How well do first-principles methods describe NdFe12B6 (R-3m)?

Lattice constant c: measured: 7.541 Å (SrNi12B6 type, metastable); 7.549 Å (SrNi12B6 type, 298 K, metastable, impurity phase present); 7.545 Å (SrNi12B6 type, metastable hexagonal phase); 7.551 Å (SrNi12B6 type, 298 K, metastable, alpha-Fe and Nd5Fe18B18 impurities) | calculated: DFT-PBE 7.455 Å
Lattice constant a: measured: 9.605 Å (SrNi12B6 type, metastable hexagonal phase); 9.61 Å (rhombohedral) | calculated: DFT-PBE 9.588 Å